crystal	symmetry	theory	remark	result
Ni25Si9	P-3	DFT (LDA)	-	magnetization M 0.00 μB per atom
Cu2In2SeS3	C2	DFT (r2SCAN)	-	mass density 5.02 g cm⁻³; formation energy ΔEcp relative to the most competing phases 3 meV per atom; energy of cohesion 3.61 eV atom⁻¹
Hf2CoCuGe2	Pmc2_1	DFT (r2SCAN)	-	mass density 11.20 g cm⁻³; formation energy ΔEcp relative to the most competing phases 15 meV per atom; energy of cohesion 5.43 eV atom⁻¹; D(EF) 0.23 per eV per atom
SrSmAlO4	I4mm	DD-r²SCANH	4f levels left out	smallest vertical gap relative to the band gap Eg, both from DD-r2SCANH 0.29 eV